optB88-vdW//r2SCAN+rVV10 predicts that the reaction Ru(chd)(CO)2* + H2 → Ru(chd)(CO)(H2)* + CO on hydroxylated monoclinic ZrO2(-111), with 4.5 bridging OH per nm², carrying the product of Ru(chd)(CO)3 → Ru(chd)(CO)2* + CO (1.33 nm² cell) (remark: not checked against measurements) has an activation energy from the adsorbed state of 1.37 eV, an apparent activation energy relative to the separated reactants of 1.24 eV, a final-state energy with products adsorbed, relative to reactants at infinite separation of 1.06 eV, a ΔE, separated reactants → separated products of 1.42 eV and an energy cost of desorbing the volatile by-product of 0.36 eV.